First-principles data

When the etch step (*O)SiF3 + CF2(g) → SiF3-CF2-*O (CF2 inserting into the Si-O back bond; once the site has reacted with 2 HF) on amorphous SiO2 with a surface OH concentration of 4.1 × 10¹⁴ cm⁻² (initial bond lengths at one Si site: Si–F 1.56, 1.57, 1.57 Å, Si–O 1.60 Å, cell area 1.45 nm²) is calculated with r²SCAN+rVV10 (remark: not checked against measurements; one patch of a glass that a learned potential made; one site of one small amorphous model; the surface is metastable, as it has a lower form), the adsorption energy of the unreacted molecule (negative = exothermic) is -0.43 eV, the ΔE_rxn (separated reactants → product) is -0.89 eV and the ΔE_rxn (separated reactants → product, most favourable site found) is -1.00 eV.
When the etch step (*Si)SiF3 + HCl(g) → *SiH + SiClF3(g) (HCl breaking the last Si-Si back bond; once the site has reacted with 2 F2) on Si(100)-(2×1), with one F on each dimer atom (1.18 nm² cell) is calculated with r²SCAN+rVV10 (remark: not checked against measurements), the adsorption energy of the pre-reaction complex (negative if exothermic) is -0.16 eV.